Simulation summary

MgLi2SiS4 in I-42m
functional: PET-OMat-S (machine-learned potential)
bulk elastic modulus: 44 GPa

CaSiCl6 in Fm-3m
functional: PET-MAD-S 1.6 (machine-learned potential)
bulk elastic modulus: 31 GPa

IrNiCu3Al5 in P4mm
functional: DFT-PBEsol
bulk elastic modulus: 159 GPa

Hg4S3Se in P-4m2
functional: MACE-MPA-0 (machine-learned potential)
bulk elastic modulus: 46 GPa

Sc2HfIn in P4/mmm
functional: DFT-r2SCAN
bulk elastic modulus: 78 GPa

Lu6TeO12 in R-3
functional: DFT-r2SCAN
bulk elastic modulus: 159 GPa

CaSnCl6 in R-3, on the lattice of CaTiCl6
functional: DFT-PBEsol
bulk elastic modulus: 30 GPa

Cu2Te3 in R-3m
functional: rVV10
bulk elastic modulus: 55 GPa

Ag7Cd in Fm-3m, on the lattice of Ag7In
functional: DFT-HSE06
bulk elastic modulus: 81 GPa

Ta3Co7FeAl in P3m1
functional: SevenNet-0 (machine-learned potential)
bulk elastic modulus: 206 GPa

MnGeF6 in P-1
functional: DFT-PBEsol
bulk elastic modulus: 19 GPa

Au2AgSn in P4/mmm
functional: DFT-HSE06
bulk elastic modulus: 99 GPa

Mn2CoSi in I4/mmm
functional: DFT (LDA)
bulk elastic modulus: 260 GPa

VMoCr2C2 in Pm
functional: DFT-PBEsol
bulk elastic modulus: 289 GPa

IrPTe in P2_1/c
functional: DFT-PBEsol
bulk elastic modulus: 161 GPa

TiGa7 in Fm-3m, on the lattice of TiAl7
functional: HSEsol
bulk elastic modulus: 97 GPa

Ta2CrOs in P4/mmm
functional: HISS
bulk elastic modulus: 294 GPa

Ta4Ga3Al in Pmm2
functional: DFT-PBEsol
bulk elastic modulus: 180 GPa

Ag2CdSnSTe3 in Cm, Cm order with 50% unlike pairs
functional: DFT-PBEsol
bulk elastic modulus: 47 GPa

YNiIn in P6_3/mmc
functional: PET-OMat-S (machine-learned potential)
bulk elastic modulus: 75 GPa

indium(III) phosphide (InP) in P6_3/mmc
functional: GFN1-xTB (tight binding)
bulk elastic modulus: 92 GPa
expt.: InP (cubic, F-43m): bulk modulus 71 GPa

Pd2AgSn6 in C2/m
functional: SevenNet-l3i5 (machine-learned potential)
bulk elastic modulus: 48 GPa

CaRu4Sb12 in Im-3
functional: PET-OMat-S (machine-learned potential)
bulk elastic modulus: 85 GPa

Cd3Mg2STe4 in Cm
functional: DFT-r2SCAN
bulk elastic modulus: 42 GPa

MgAu5Hg2 in I4/mmm
functional: DFT-r2SCAN
bulk elastic modulus: 101 GPa

Ba2ZnHgO4 in P2/m
functional: DFT-PBEsol
bulk elastic modulus: 53 GPa

K3Ag2AuAs2 in P21/m
functional: PET-OMat-S (machine-learned potential)
bulk elastic modulus: 22 GPa

TiMnRh2 in Pmmm
functional: PET-OMat-S (machine-learned potential)
bulk elastic modulus: 148 GPa

Ag2CdGeTe4 in I-42m
functional: PET-OMAD-S (machine-learned potential)
bulk elastic modulus: 45 GPa

Co2PtCu2Al3 in Pmm2
functional: MACE-MPA-0 (machine-learned potential)
bulk elastic modulus: 169 GPa

Pt3Ni3GeSi5 in P4mm
functional: DFT-PBEsol
bulk elastic modulus: 186 GPa

Rh3Ni2 in R-3m
functional: SevenNet-l3i5 (machine-learned potential)
bulk elastic modulus: 260 GPa